DFT results

Q: What does WC give for Mg2BN2I (space group C2/c)?
A: The V/N is 16 Å³ per atom.

Task: estimate the PBEsol result for AlCa2GeP (space group P21/m).
Answer: V/N 23 Å³ per atom

Task: estimate the LDA result for PdAg3 (space group Pm-3m).
Answer: V/N 16 Å³ per atom

Q: What does r²SCAN+rVV10 give for AlCuRhTi (space group F-43m)?
A: The V/N is 14 Å³ per atom.